[PBE0-D3(BJ)/SMD//B3LYP-D4] aqueous cleavage of the Si-O bond of Si-OH at a corner of the cage Si4O6, whose other corners bear H (a cluster model of SiO2) by acid hydrolysis with H3O⁺, 3 further explicit waters, etchant at 1 mol/L, associative path (remark: this method missed its lab check; probably too high, as the hydronium must stay beside the bond): relative free energy ΔG of the adduct INT3 at 25 °C with the separated reactants as reference = 60.5 kJ mol⁻¹, ΔG(TS4) vs. separated reactants (Si–O cleavage, 25 °C) = 68.6 kJ mol⁻¹, ΔG(separated reactants → product complex) at 25 °C = 27.2 kJ mol⁻¹
[ωB97M-V/SMD//B3LYP-D4] Si–N bond-breaking reaction between H3PO4 and Si(NH2)2F-NHSiH3 (silicon nitride in the cluster approximation) under aqueous conditions, 6 further explicit waters, etchant at 1 mol/L, associative path (remark: this method missed its lab check): relative free energy ΔG of the adduct INT3 at 25 °C with the separated reactants as reference = -43.9 kJ mol⁻¹, Gibbs free energy of the fourth transition state (H transfer) relative to the separated reactants at 25 °C = -41.6 kJ mol⁻¹, ΔG for forming the fourth intermediate, an adduct, from the isolated reactants at 25 °C = -56.3 kJ mol⁻¹, relative Gibbs energy of intermediate 5 (adduct, 25 °C, separated reactants = 0) = -94.6 kJ mol⁻¹, Gibbs energy of the sixth activated complex (Si-N cleavage) minus the summed Gibbs energies of the isolated reactants at 25 °C = -63.8 kJ mol⁻¹, ΔG(separated reactants → product complex) at 25 °C = -84.6 kJ mol⁻¹
[r2SCAN-D4/SMD//B3LYP-D4] breaking of the Mo–O bond in the MoO3 model compound MoO2(OH)-OMoO2OH by ethanoic acid under aqueous conditions, 3 further explicit waters, etchant at 1 mol/L, a path on which the metal first binds the new group (remark: this method missed its lab check; includes the metal's uptake of water; the metal may hold too few waters; forms with a further bridge, which can be much lower, were left out): G(INT3) − G(separated reactants) at 25 °C with the bond intact and a new non-water group bound to the metal = 13.4 kJ mol⁻¹, ΔG(separated reactants → product complex) at 25 °C = 7.9 kJ mol⁻¹
[r2SCAN-D4/SMD//B3LYP-D4] aqueous Si-O bond cleavage of SiF3-OAl(OH)3⁻ (Al silicate cluster model) by HF2⁻, 3 further explicit waters, etchant at 1 mol/L, associative path (remark: this method missed its lab check; continuum solvation is poor at so high a charge; includes the metal's uptake of water; the metal may hold too few waters; forms with a further bridge, which can be much lower, were left out): relative free energy ΔG of the adduct INT3 at 25 °C with the separated reactants as reference = -3.4 kJ mol⁻¹, ΔG(TS4) vs. separated reactants (Si–O cleavage, 25 °C) = 20.7 kJ mol⁻¹, ΔG(separated reactants → product complex) at 25 °C = -26.2 kJ mol⁻¹
[LC-ωPBE-D3(BJ)/SMD//B3LYP-D4] the aqueous cleavage of the Al-As bond of Al(OH)2(H2O)-AsH2 (a cluster model of AlAs) by H3PO4, 3 further explicit waters, etchant at 1 mol/L, a path on which the metal first binds the new group (remark: this method missed its lab check; includes the metal's uptake of water; the metal may hold too few waters): G(INT3) − G(separated reactants) at 25 °C with the bond intact and a new non-water group bound to the metal = -73.9 kJ mol⁻¹, ΔG(separated reactants → product complex) at 25 °C = -111.5 kJ mol⁻¹
[PBE0-D3(BJ)/SMD//B3LYP-D4] the aqueous cleavage of the Si-O bond of Si(CH3)(OH)2-OSi(OH)3 (a cluster model of a low-k organosilicate) by HF2⁻ with NH4⁺, 3 further explicit waters, etchant at 1 mol/L, its parts already together, associative path (remark: this method missed its lab check): relative free energy ΔG of the adduct INT3 at 25 °C with the separated reactants as reference = 48.8 kJ mol⁻¹, ΔG(separated reactants → product complex) at 25 °C = 4.1 kJ mol⁻¹
[ωB97M-V/C-PCM//B3LYP-D4] HF2⁻-mediated Si–O bond scission in aqueous SiF3-OTi(OH)3 (a molecular model of titanium silicate), 3 further explicit waters, etchant at 1 mol/L, associative path (remark: this method missed its lab check; includes the metal's uptake of water; the metal may hold too few waters; forms with a further bridge, which can be much lower, were left out): relative free energy ΔG of the adduct INT3 at 25 °C with the separated reactants as reference = -59.5 kJ mol⁻¹, ΔG(TS4) vs. separated reactants (Si–O cleavage, 25 °C) = -2.4 kJ mol⁻¹, ΔG(separated reactants → product complex) at 25 °C = -45.1 kJ mol⁻¹
[ωB97M-V/SMD//B3LYP-D4] H3O⁺-assisted Si–O scission of Si(NH2)2(OH)-OSiH3 (SiON cluster model) by H3PO4 in water, 3 further explicit waters, etchant at 1 mol/L, its parts already together, associative path (remark: this method missed its lab check): relative free energy ΔG of the adduct INT3 at 25 °C with the separated reactants as reference = -17.2 kJ mol⁻¹, ΔG for forming the fourth intermediate, an adduct, from the isolated reactants at 25 °C = -80.9 kJ mol⁻¹, Gibbs energy of the fifth transition state relative to the separated reactants (Si-O forms, 25 °C) = -51.8 kJ/mol, relative Gibbs energy of intermediate 5 (adduct, 25 °C, separated reactants = 0) = -76.0 kJ mol⁻¹, Gibbs free energy of intermediate 6 (adduct) relative to the separated reactants at 25 °C = -73.3 kJ mol⁻¹, Gibbs free energy change ΔG from the free reactants to the 7th intermediate (adduct) at 25 °C = -59.7 kJ mol⁻¹
[ωB97M-V/C-PCM//B3LYP-D4] aqueous cleavage of the Si-N bond of the silicon oxynitride cluster model Si(OSiH3)2(NH2)-NHSiH3 by HF2⁻ with NH4⁺, 3 further explicit waters, etchant at 1 mol/L, its parts already together, associative path (remark: this method missed its lab check): relative free energy ΔG of the adduct INT3 at 25 °C with the separated reactants as reference = -22.3 kJ mol⁻¹, ΔG(TS4) vs. separated reactants (Si–N cleavage, 25 °C) = -0.4 kJ mol⁻¹, ΔG(separated reactants → product complex) at 25 °C = -40.7 kJ mol⁻¹
[r2SCAN-D4/SMD//B3LYP-D4] reaction of the H2F3⁻ anion with Si(OH)F2–OSi(OH)3 (model compound for SiO2) that cleaves the Si–O linkage in water, 3 further explicit waters, etchant at 1 mol/L, associative path (remark: this method missed its lab check): relative free energy ΔG of the adduct INT3 at 25 °C with the separated reactants as reference = -38.9 kJ mol⁻¹, Gibbs free energy of the fourth transition state (H transfer) relative to the separated reactants at 25 °C = -34.9 kJ mol⁻¹, ΔG for forming the fourth intermediate, an adduct, from the isolated reactants at 25 °C = -33.5 kJ mol⁻¹, Gibbs energy of TS-5 relative to the free reactants, Si-O breaks and H transfer, at 25 °C = -23.6 kJ mol⁻¹, ΔG(separated reactants → product complex) at 25 °C = -31.2 kJ mol⁻¹
[PBE0-D3(BJ)/SMD//B3LYP-D4] aqueous reaction Si(NHSiH3)(NH2)2-NHSiH3 + H3PO4 + H3O⁺ (Si–N cleavage, silicon nitride cluster model), 3 further explicit waters, etchant at 1 mol/L, its parts already together, associative path (remark: this method missed its lab check): relative free energy ΔG of the adduct INT3 at 25 °C with the separated reactants as reference = -63.1 kJ mol⁻¹, ΔG(TS4) vs. separated reactants (Si–N cleavage, 25 °C) = -44.3 kJ mol⁻¹, ΔG(separated reactants → product complex) at 25 °C = -120.1 kJ mol⁻¹
[r2SCAN-D4/SMD//B3LYP-D4] Si–N bond cleavage in the silicon nitride cluster model Si(NHSiH3)F2-NHSiH3 by F⁻ with NH4⁺ in aqueous solution, 3 further explicit waters, etchant at 1 mol/L, its parts already together, associative path (remark: this method missed its lab check): relative free energy ΔG of the adduct INT3 at 25 °C with the separated reactants as reference = 21.4 kJ mol⁻¹, ΔG(TS4) vs. separated reactants (Si–N cleavage, 25 °C) = 31.0 kJ mol⁻¹, ΔG(separated reactants → product complex) at 25 °C = -38.7 kJ mol⁻¹